Calculated properties

PBEsol on HSE06 geometries run on SiO2/GaN(1-100) interface, N vacancy (charge -1; 0.6 Å into the GaN from the interface; nearest its centre are Ga at 1.8 Å, Ga at 1.8 Å and Ga at 1.9 Å) in a stack (remark: atoms' shifts narrowly missed their lab check; one small model of the interface) finished: defect-induced ΔE_B(Ga 2p) (initial state, one atom 1.8 Å from the defect center, lower of 2 distinct values there) = -0.67 eV, defect-induced initial-state Ga 2p binding-energy shift for one atom 1.8 Å from the defect center (higher-valued of 2 site types at that distance) = -0.56 eV, defect-induced Ga 2p core-level binding-energy shift without final-state effects, for an individual atom 1.9 Å from the defect centre = -0.71 eV, defect-induced Si 2p core-level binding-energy shift without final-state effects, for an individual atom 2.1 Å from the defect centre = -0.83 eV, defect-induced O 1s core-level binding-energy shift without final-state effects, for an individual atom 2.5 Å from the defect centre = -0.38 eV, defect-induced O 1s core-level binding-energy shift without final-state effects, for an individual atom 2.9 Å from the defect centre = -0.51 eV